First-principles data

monoclinic Sc5InN6 (#10), neutral V_N (site 3 of 4), pure-element reservoirs, 24-atom supercell; PET-OMat-S (machine-learned potential); ΔE_f: 3.9 eV
orthorhombic calcium diiodide (CaI2) (#58), (001) surface, film 6.8 angstroms in thickness; SevenNet-0 (machine-learned potential); surface energy: 0.3 J m-2
chalcopyrite beryllium silicon nitride, neutral V_Si, 32-atom simulation cell; HSE06@PBE; calculated largest spacing between adjacent energy levels near the Fermi level: 4.772 eV; calculated ε(lowest unoccupied) − ε(highest occupied): 4.772 eV
TaFeP (Pnma), (001) surface, 3.4 Å film; PET-MAD-S 1.6 (machine-learned potential); surface energy: 2.8 J m-2
rammelsbergite (nickel diarsenide), Co_Ni, 1/8 substitution; r²SCAN; lattice parameter b: 5.772 Å; average of the 6 shortest interatomic distances from the doping site: 2.339 Å; volume change per atom: -0.564 %
monoclinic Ta3Ge5Si (#5), (001) surface, film 13.5 angstroms in thickness; CHGNet 0.3.0 (machine-learned potential); surface energy: 0.7 J m-2
hexagonal zinc telluride (#186), (11-20) surface, film 10.7 angstroms in thickness; GGA-PBEsol; CBM depth below vacuum: 3.3 eV [measured: ZnTe (cubic, F-43m): electron affinity 3.5 eV]
monoclinic TaNbWSe4S2 (#8), ultrathin sheet, number of layers: 2; LDA (remark: doubtful: the gap is so narrow that the bands may be crossed or inverted); calculated band-gap energy: 0.1 eV
Sb3GaSe4Te2 (Cm); vdW-DF-C09; density of states N(E) averaged over approximately E_F ± 0.4 eV: 0.219 states/eV per atom
C14 TaCo2 (#194), (10-10) surface, film 12.4 angstroms in thickness; EAM (force field); surface energy: 2.3 J m-2
rhombohedral Pb3CdS4 (#166), (11-20) surface, film 10.2 angstroms in thickness; HSE; calculated minimum direct band gap: 1.207 eV
trigonal Zn5CdSe3Te3 (#157); HSE06@PBE; calculated band-gap energy: 1.5 eV
monoclinic ordered PdTe0.5S1.5 (#4); GGA-PBE; density of states N(E) averaged over approximately E_F ± 0.4 eV: 0.594 states/eV per atom
zinc-blende GaN (F-43m); PBE+D3(BJ); calculated band-gap energy: 1.7 eV [measured: band gap 3.3 eV (zincblende, 0 K, direct)]
tetragonal ordered Sn0.25Si0.25Ge0.5 (#115), Sb_Sn, with 12.5% antimony; LDA; a-axis length: 4.088 Å; lattice parameter c: 5.793 Å; average of the 4 shortest interatomic distances from the doping site: 2.630 Å; volume change per atom: 0.748 %
monoclinic TiSn2SSe5 (#8); PBE+D3(BJ); mean spacing of neighbouring layers: 5.851 Å
rhombohedral ordered In0.5Ga0.5N (#160), neutral V_N (next to 3 Ga and 1 In), pure-element reservoirs, 28-atom supercell; SevenNet-l3i5 (machine-learned potential); ΔE_f: 2.8 eV
monoclinic SnGe2O6 (#5); GGA-PBE; G_Hill: 16.85 GPa; Hill-averaged Young's modulus: 42.49 GPa; highest Γ-point phonon frequency of the simulation cell: 844.1 cm^-1; Hill-averaged Poisson ratio: 0.261; polycrystalline longitudinal sound velocity: 3.503 km s⁻¹; transverse wave speed c_T in a polycrystalline solid: 1.992 km s⁻¹
orthorhombic ordered Ta0.5Nb0.5As0.5P0.5 (#44), (010) surface, film 10.3 angstroms in thickness; GGA-PBE; WF: 4.6 eV
triclinic ordered HfSnTe0.5S1.5Se2 (#1); GGA-PBE (remark: doubtful); harmonic mean of the directional hole effective masses: 2.940 mₑ
trigonal TiAsI (#156), ultrathin sheet, number of layers: 2; r²SCAN (remark: doubtful); CBM depth below vacuum: 5.6 eV
orthorhombic Cs3Rb3Cl3IBr2 (#35), Te_Br, 1/6 substitution; GGA-PBEsol; total magnetic moment per cell: 1 Bohr magnetons
cubic BaMg2Tl (#225), (110) surface, film 8.1 angstroms in thickness; GGA-PBEsol; surface energy: 0.5 J m-2
triclinic In4Al2As3Sb3 (#1), neutral V_Sb (next to 4 In), pure-element reservoirs, 24-atom supercell; LDA (remark: doubtful: it includes the strain energy of another functional's geometry); ΔE_f: 2.0 eV